Calculated properties

Task: estimate the rVV10 result for neutral antisite Te on the Se sublattice (site 3 of 6) in W3NbSe6Te2 (Pm) (24-atom supercell, referenced to the pure elements).
Answer: E_form 0.68 eV